Computed values

formula	symmetry	case	method	remark	result	expt.
O6PbSnTiZr	Imm2, #44	-	PBEsol	-	V/N 13.4 Å3/atom	-
niobium dioxide	-	2D slab, uniaxial ε = +0.8% along the shortest lattice translation	r²SCAN	doubtful: the cells may differ in a second way, such as a distortion that only some of them made, so their differences needn't come from the stated change	E_vac − E_F 7.15 eV	-
magnesium oxide	P6_3mc, #186	-	PBE	-	compression modulus 114 GPa	MgO (phase not stated): bulk modulus = 156 GPa (isothermal, Murnaghan fit to 94.1 GPa, diamond anvil compression)
HfSSe	-	2D slab	PBEsol	-	frequency of the lowest Γ-point optical mode (negative values denote imaginary frequencies) 111.6 cm^-1	-
FeMnTi2	P4/mmm, #123	-	r²SCAN	doubtful	mean density of states in a window of roughly ±0.2 eV centred on E_F 0.564 states/eV per atom; average Fermi velocity 3.870 10⁵ m/s; spin polarization near the Fermi level -59.77 %; largest single-site spin moment (m_max) 1.481 Bohr magnetons	-
α-tin	Fd-3m, #227	external pressure of 1 GPa	PBE	-	mean density of states in a window of roughly ±0.2 eV centred on E_F 0.068 states/eV per atom	-
MoO4W	P-6m2, #187	-2% isotropic strain within the (0001) plane	GW (G₀W₀@PBE)	-	calculated band gap E_g 1.59 eV	-
GeSi3TaTi	C2, #5	-	PBE	-	average nearest-neighbor distance at the 10-coordinate Ta site 2.732 Å	-